Computed values

Compound	Symmetry	Functional	Remark	Energy difference ΔE with respect to the zincblende phase [meV atom⁻¹]
wurtzite GaP	-	PBE+D3(BJ)	-	9.67
wurtzite BeSe	P63mc	SCAN	-	7.62
CdS	P6_3/mmc	PET-OMAD-S (machine-learned potential)	-	131.7
wurtzite BAs	P63mc	PET-OMat-S (machine-learned potential)	-	9.80
wurtzite AlAs	P63mc	GFN1-xTB (tight binding)	-	-0.02
wurtzite AlSb	P6_3mc	LDA	doubtful: it includes the strain energy of another functional's geometry	7.05
wurtzite BP	P63mc	LDA	-	11.96
wurtzite ZnTe	P63mc	PBE+D3(BJ)	-	6.30
B1 ZnO	-	rigid-ion Morse (force field)	doubtful: it includes the strain energy of another functional's geometry	-42.57